orthorhombic CPZr₃ in Cmcm, (100) surface, 5.2 Å thick layer / DFT-PBEsol / electron work function: 3.46 eV
calcium metasilicate-walstromite, indium on the calcium site (site 3 of 3), substituted fraction x = 1/6 / DFT (LDA) / theoretical largest spacing between adjacent energy levels near the Fermi level: 2.586 eV / theoretical E_gap (HOMO-LUMO): 0.000 eV
orthorhombic Ag₂AlBiS₄ in Pmn2₁, mercury on the silver site, substituted fraction x = 1/8 / DFT (r2SCAN) / lattice parameter along the a axis: 8.955 Å / length of lattice vector b: 6.703 Å / length of lattice vector c: 6.420 Å / average of the 4 shortest interatomic distances from the doping site: 2.629 Å / relative change in volume per atom: 0.822 %
tetragonal As₂CaRb₂Sr in P-4m2, neutral calcium vacancy, 24-atom supercell / r2SCAN+rVV10 / total spin magnetic moment of the cell: 2 Bohr magnetons / largest atomic spin magnetic moment: 0.312 Bohr magnetons
tetragonal AgIn₂NaTe₄ in I-42m, cadmium on the indium site, substituted fraction x = 1/8 / r2SCAN+SOC (remark: doubtful: it includes the strain energy of another functional's geometry) / substitutional energy: 0.56 eV
Pb7Se6Te in R-3m, neutral Pb vacancy (site 1 of 4), 42-atom cell, from the pure elements / hybrid DFT (HSE06) (remark: doubtful: it includes the strain energy of another functional's geometry) / formation energy: 2.49 eV
monoclinic Al₉NbTiW in Cm, molybdenum on the niobium site, substituted fraction x = 1/5 / PET-OMat-S (machine-learned potential) / substitutional energy: 0.46 eV
monoclinic silicon pyrophosphate in P2₁/c, neutral oxygen vacancy (site 2 of 4), relative to the pure elements, supercell of 40 atoms / MACE-MPA-0+D3(BJ) (machine-learned potential) / formation energy: 4.83 eV
BrHHfSe, two-dimensional (2D) nanosheet / WC (remark: doubtful) / conduction band minimum below the vacuum level: 4.08 eV
tetragonal Au₂In₂La in I4/mmm, (100) surface, 4.4 Å thick layer / DFT (r2SCAN) / electron work function: 4.23 eV
hexagonal AuC₂SiTa₄ in P-6m2, copper on the gold site, substituted fraction x = 1/4 / DFT (r2SCAN) / substitutional energy: 0.84 eV
monoclinic La₂O₆ScTi in P2₁/c, (010) surface, 5.7 Å thick layer / DFT (r2SCAN) / magnetic moment: 0.10 Bohr magnetons per atom
tetragonal AgCuOTe in P4/nmm / MACE-MPA-0 (machine-learned potential) / elastic constant C44: 8.40 GPa / ν_VRH: 0.343 / v_L (polycrystal): 3.221 km s⁻¹ / v_t (polycrystal): 1.575 km s⁻¹ / Θ_D (elastic): 193.9 K
monoclinic indium monotelluride in C2/m, tin on the indium site (site 2 of 3), substituted fraction x = 1/18 / OFR2 (remark: doubtful: it includes the strain energy of another functional's geometry) / substitutional energy: 0.94 eV
IrCo4Al5 in P4/mmm / MACE-MPA-0 (machine-learned potential) / average volume per atom: 12.0 A^3/atom
rhombohedral Ca₂I₆Mn in R-3 / optB88-vdW (remark: doubtful) / CBM effective mass: 3.90 m₀
tetragonal Ge₃PbTe₁₂ in I4/mmm / SG4 / formation energy per atom: -0.03 eV per atom
rhombohedral PdRh₂Sc₄Zn in R-3m, neutral palladium-on-rhodium antisite defect, relative to the pure elements, supercell of 32 atoms / DFT-PBEsol / formation energy: 0.11 eV
Mg3La3PdIn2 in P-62m, (10-10) surface, 19.8 Å film / DFT (r2SCAN) / surface formation energy: 1.03 J/m^2
tetragonal CuS₄Zr₂ in I4₁/amd, gold on the copper site, substituted fraction x = 1/4 / hybrid DFT (HSE06) (remark: doubtful: it includes the strain energy of another functional's geometry) / substitutional energy: 1.10 eV
LaRh2Cu4 in I4/mmm, Zr substituting for La, 1 in 4 / DFT (r2SCAN) / DOS within ~0.4 eV of E_F: 0.744 states/eV per atom
hexagonal Ge₂Ru₃Sc₃Si in P-62m, (10-10) surface, 6.0 Å thick layer / r2SCAN+SOC (remark: doubtful: it includes the strain energy of another functional's geometry) / surface formation energy: 2.10 J/m^2
monoclinic Cd₂ORb₂Se₂ in C2/m, (010) surface, 6.4 Å thick layer / hybrid DFT (HSE06) / mean nearest-neighbour (NN) spacing: 2.444 Å / slab thickness between the outermost nuclei: 4.842 Å / shortest interatomic distance d_min: 2.022 Å
orthorhombic GeNiSc in Pnma, (010) surface, 8.1 Å thick layer / SCAN+rVV10 / DOS within ~0.2 eV of E_F: 0.333 states/eV per atom